According to PBE0-D3(BJ)//ωB97X-D3(BJ), the gas-phase dissociation IrOBr4 → IrOBr3 + Br (remark: not checked against measurements) has a bond cleavage energy at 0 K of 1.05 eV.